{"compound": "ZnTe", "space_group": "#186", "method": "PBE", "theoretical E_gap [eV]": 1.07, "lab value": "ZnTe (zincblende, F-43m): band gap 2.3 eV"}
{"compound": "ordered Ge0.5Si0.5C", "space_group": "#156", "method": "GW (G₀W₀@PBEsol)", "theoretical E_gap [eV]": 2.45}